Simulation summary

Within G₀W₀@r2SCAN, before the exciton, normal spinel magnesium orthotitanate (Fd-3m) is found to have a calculated G0W0 band gap without excitonic effects of 7.39 eV.
Within G₀W₀@r2SCAN, before the exciton, Sr(BrO3)2 (Cc) is found to have a calculated G0W0 band gap without excitonic effects of 7.57 eV.
Within G₀W₀@r2SCAN, before the exciton, Y(BH4)Br2 (Imm2) is found to have a calculated G0W0 band gap without excitonic effects of 5.98 eV.
Within G₀W₀@r2SCAN, before the exciton, KAsO3 (Pbcm) is found to have a calculated G0W0 band gap without excitonic effects of 6.28 eV.
Ga5Al(BO3)6 (P-3) was studied in G₀W₀@r2SCAN, before the exciton, where its calculated G0W0 band gap without excitonic effects equals 7.44 eV.
Mg3PN (Pm-3m) was studied in G₀W₀@r2SCAN, before the exciton, where its calculated G0W0 band gap without excitonic effects equals 2.85 eV.
CsAcO2 (R-3m) was studied in G₀W₀@r2SCAN, before the exciton, where its calculated G0W0 band gap without excitonic effects equals 4.40 eV.
KAlSi2S6 (P1) was studied in G₀W₀@r2SCAN, before the exciton, where its calculated G0W0 band gap without excitonic effects equals 5.00 eV.